[ωB97M-V//ωB97X-D3(BJ)] gas-phase abstraction by H from Al(CH₃CH(CH₃)O)(CH₃)₂, giving Al(CH₃CH(CH₂)O)(CH₃)₂ + H₂ (remark: this method missed its lab check on activation energies): activation enthalpy at 298 K (from separated reactants, doublet path) = 33.9 kJ/mol
[CCSD(T)//ωB97X-D3(BJ)] gas-phase protolysis Al(CH₃CH(CH₃)O)(CH₃)₂ + PH₃ → Al(CH₃)₂(PH₂) + CH₃CH(CH₃)OH (remark: the same calculation in ωB97M-V missed its lab check on activation energies; the saddle lies below the separated products): activation enthalpy at 298 K (from separated reactants, singlet path) = 74.1 kJ/mol
[PBE0-D3(BJ)//ωB97X-D3(BJ)] the gas-phase ligand exchange ReCl5 + SiH(CH3)3 → ReHCl4 + SiCl(CH3)3 (remark: not checked against measurements; strong spin-orbit coupling is left out): activation enthalpy at 298 K (from separated reactants, triplet path) = 7.7 kJ/mol
[PBE0-D3(BJ)//ωB97X-D3(BJ)] gas-phase reaction MoCp2 + Si(OH)(OSiH3)3 → MoH(OSi(OSiH3)3)Cp2, second reactant: a molecular model of a lone silanol; surface modeled: silica (remark: not checked against measurements): activation enthalpy at 298 K (from separated reactants, singlet path) = 14.4 kJ/mol
[r2SCAN-D4//ωB97X-D3(BJ)] gas-phase silylation reaction SiBr₄ + Si₂Cl₆ → SiBr₃SiCl₃ + SiBrCl₃ (remark: not checked against measurements): activation enthalpy at 298 K (from separated reactants, singlet path) = 318.7 kJ/mol
[PBE0-D3(BJ)//ωB97X-D3(BJ)] the gas-phase protolysis IrF6 + (CH3)2NNH2 → Ir(CH3N(CH3)NH)F5 + HF (remark: the same calculation in ωB97M-V missed its lab check on activation energies; strong spin-orbit coupling is left out): activation enthalpy at 298 K (from separated reactants, doublet path) = 15.0 kJ/mol
[PW6B95-D3(BJ)//ωB97X-D3(BJ)] the gas-phase ligand exchange Rh(hfac)(CO)2 + SiH2Cl2 → RhCl(CO)2 + SiH2ClOC(CF3)(CHC(CF3)(O)), hfac: hexafluoroacetylacetonate (remark: not checked against measurements; the saddle lies below the separated products; a lower saddle may exist): activation enthalpy at 298 K (from separated reactants, singlet path) = 87.5 kJ/mol
[ωB97M-V//ωB97X-D3(BJ)] the gas-phase addition Mo((CH3)3CN)2Cl2 + CH3OH → Mo((CH3)3CNH)((CH3)3CN)(CH3O)Cl2 (remark: not checked against measurements): activation enthalpy at 298 K (from separated reactants, singlet path) = 37.7 kJ/mol
[r2SCAN-D4//ωB97X-D3(BJ)] gas-phase reaction Hf(CH3O)(MeCp)2(CH3) + cyclo[CH2SiH2CH2SiH2] → Hf(CH2SiH2CH2SiH2(cyclo[CHCHCHCHC(CH3)]))(CH3O)(MeCp)(CH3), second reactant: a molecular model of a carbosilane ring of two Si; surface modeled: a low-k organosilicate (remark: not checked against measurements; another of the model's groups binds in the highest saddle, which may lie too low): activation enthalpy at 298 K (from separated reactants, singlet path) = 192.5 kJ/mol
[PW6B95-D3(BJ)//ωB97X-D3(BJ)] oxidative addition Co(CO)₃(g) + CH₄(g) → CoH(CH₃)(CO)₃(g) (remark: the same calculation in ωB97M-V missed its lab check on activation energies): activation enthalpy at 298 K (from separated reactants, doublet path) = 96.5 kJ/mol
[ωB97M-V//ωB97X-D3(BJ)] gas-phase formation of AlH₃ and C₂H₆ from AlH₂(C₂H₅) and H₂ by protonolysis (remark: this method missed its lab check on activation energies): activation enthalpy at 298 K (from separated reactants, singlet path) = 102.4 kJ/mol
[PBE0-D3(BJ)//ωB97X-D3(BJ)] oxidative addition IrH(PF₃)₃(g) + CH₃CH₂I(g) → IrH(C₂H₅)I(PF₃)₃(g) (remark: the same calculation in ωB97M-V missed its lab check on activation energies; backside and radical paths weren't searched): activation enthalpy at 298 K (from separated reactants, singlet path) = 58.1 kJ/mol
[CCSD(T)//ωB97X-D3(BJ)] the gas-phase protolysis Ta(OH)I4 + H2O → Ta(OH)2I3 + HI (remark: the same calculation in ωB97M-V missed its lab check on activation energies; its basis overbinds saddles with such heavy atoms, so the barrier is probably too low): activation enthalpy at 298 K (from separated reactants, singlet path) = 5.3 kJ/mol
[r2SCAN-D4//ωB97X-D3(BJ)] gas-phase abstraction Ir(cod)Cp + H → Ir(cyclo[CH2CH2CHCHCH2CHCHCH])Cp + H2, cod: 1,5-cyclooctadiene (remark: the same calculation in ωB97M-V missed its lab check on activation energies): activation enthalpy at 298 K (from separated reactants, doublet path) = -16.8 kJ/mol
[r2SCAN-D4//ωB97X-D3(BJ)] gas-phase abstraction Ru(PhEt)(chd) + F → Ru(cyclo[CH2CHCHCHCHCH])(PhEt) + HF, PhEt: ethylbenzene, chd: 1,3-cyclohexadiene (remark: the same calculation in ωB97M-V missed its lab check on activation energies): activation enthalpy at 298 K (from separated reactants, doublet path) = -188.7 kJ/mol
[r2SCAN-D4//ωB97X-D3(BJ)] protonolysis reaction Ga(CH₃)₃ + CH₃CH(CH₃)OH → Ga(CH₃CH(CH₃)O)(CH₃)₂ + CH₄ in the gas phase (remark: the same calculation in ωB97M-V missed its lab check on activation energies): activation enthalpy at 298 K (from separated reactants, singlet path) = 9.9 kJ/mol